AgGa2Ge5 (space group Fmmm) | PBEsol | density of states within about 0.2 eV of the Fermi level: 0.382 states/eV per atom
Rb2SeBr4I2 (space group C2/m) | r2SCAN+D4+SOC | computed smallest direct gap: 1.518 eV
TiPtS3Te (space group P3m1) | r2SCAN+D3(BJ) | volume: 21 Å³ per atom
Sc2Co3Ga (space group R-3m), P = 10 GPa | r2SCAN | lattice constant a: 4.907 Å | lattice constant c: 11.29 Å | density: 7.119 g/cm³ | mean distance to the nearest neighbour: 2.487 Å | shortest distance from Ga to its first shell of neighbours: 2.355 Å | longest distance from Ga to its first shell of neighbours: 2.355 Å
AgLi4NBr2 (space group R-3m) | r2SCAN | electron effective mass: 0.30 electron masses
Al3Co4Si4 (space group I-43m) | LDA (remark: doubtful: it includes the strain energy of another functional's geometry) | formation energy: -0.2 eV per atom
ScGa2AlN4 (space group Pmm2), uniaxial [100] strain of +2% | HSE06 | computed smallest direct gap: 3.987 eV
Ga2AlP3 (space group I-4m2), (001) in-plane biaxial strain of +3%, no out-of-plane cell relaxation | PBEsol | energy relative to the unstrained cell: 20.50 meV/atom | mean in-plane stress, positive in tension: 5.112 GPa
HfOHI (space group R-3m) | HSE06+D3(BJ) (remark: without LO-TO splitting) | highest zone-center phonon: 1343 cm⁻¹
β-ZrMo2O8 | PBEsol (remark: without LO-TO splitting) | highest zone-center phonon: 1004 cm⁻¹
ScTiP2 (space group R-3m), P = 20 GPa | PBEsol | density of states within about 0.2 eV of the Fermi level: 0.428 states/eV per atom | mean Fermi velocity: 5.056 10⁵ m/s
CdGa4P4S (space group R3m) | HLE16 | electron effective mass: 0.16 electron masses
Ge3O4 (space group P21/c), uniaxial [001] strain of +1.5% | LDA | computed band gap: 2.3 eV
ScNaSSe (space group R3m) | PET-MAD-S 1.6 (machine-learned potential) | volume: 24 Å³ per atom
LiTaOsGe (space group F-43m) | MS2 | electron effective mass: 0.36 electron masses
ZnAlGaSe3Te (space group P1) | SCAN+rVV10 (remark: doubtful: the cell isn't fully relaxed) | hole mass (harmonic mean over directions): 0.341 m_e
Mg2CdHgZn2Te6 (space group P2), +2.4% (001) biaxial strain | HSE06 | computed band gap: 1.0 eV
TiWSSe3 (space group P3m1) | r2SCAN+rVV10 | lowest optical phonon at the zone centre (negative if imaginary): 23.98 cm⁻¹
BaPdGeSi2 (space group I4mm) | SevenNet-l3i5 (machine-learned potential) | formation energy: -0.5 eV per atom
Ti2CoAl3 (space group R-3m) | HSE06 | volume: 14 Å³ per atom
Ta3NbW2C3 (space group P3m1) | optB86b-vdW | formation energy: -0.4 eV per atom
Mg2ZnN2 (space group I4/mmm), at 4 GPa | LDA (VWN) | computed smallest direct gap: 0.387 eV
Pb2LaNbO6 (space group I4/m) | PBEsol | lowest optical phonon at the zone centre (negative if imaginary): -136.4 cm⁻¹
GaAl2P2As (space group I-4m2), +3% uniaxial strain along [110] | r2SCAN (remark: without LO-TO splitting) | highest zone-center phonon: 441 cm⁻¹